Computed values

| compound | system | functional | result |
|---|---|---|---|
| gaseous Ge(SH) | name: (sulfanyl)germanium | ωB97M-V//ωB97X-D3(BJ) | proportion of Ge 4p character in the extra electron's orbital in the optimised anion structure 88 %; proportion of S 3p character in the extra electron's orbital in the optimised anion structure 10 %; root-mean-square (RMS) radius of the orbital occupied by the extra electron in the geometry-optimized anion 2.1 angstrom |
| gaseous GeHCl2 | name: dichlorogermyl radical | ωB97M-V//ωB97X-D3(BJ) | proportion of Ge 4p character in the extra electron's orbital in the optimised anion structure 38 %; proportion of Cl 3p character in the extra electron's orbital in the optimised anion structure 26 %; proportion of Ge 4s character in the extra electron's orbital in the optimised anion structure 21 %; proportion of H 1s character in the extra electron's orbital in the optimised anion structure 13 %; root-mean-square (RMS) radius of the orbital occupied by the extra electron in the geometry-optimized anion 2.0 angstrom |
| gaseous GeHF2 | name: difluorogermyl radical | ωB97M-V//ωB97X-D3(BJ) | proportion of Ge 4p character in the extra electron's orbital in the optimised anion structure 42 %; proportion of Ge 4s character in the extra electron's orbital in the optimised anion structure 23 %; proportion of H 1s character in the extra electron's orbital in the optimised anion structure 18 %; proportion of F 2p character in the extra electron's orbital in the optimised anion structure 14 %; root-mean-square (RMS) radius of the orbital occupied by the extra electron in the geometry-optimized anion 1.8 angstrom |